With PBEsol, Reuss's bound at 300 K, we obtain for CsCl-type CdSc a PBEsol-calculated K_Reuss at room temperature of 72 GPa.
With PBEsol, Reuss's bound at 300 K, we obtain for C14 Al2Hf a PBEsol-calculated K_Reuss at room temperature of 119.7 GPa.